DFT results

Formula	Space group	Theory	ΔE_f [eV/atom]
AlCaIrTi	P4/nmm	LAK	-0.41